Compound, Symmetry, Functional, Mean Bader basin volume (La) [Å³], Mean Bader basin volume (B) [Å³], Mean Bader basin volume (O) [Å³]
LaBO3, P-1, r²SCAN, 18.2, 1.6, 15.2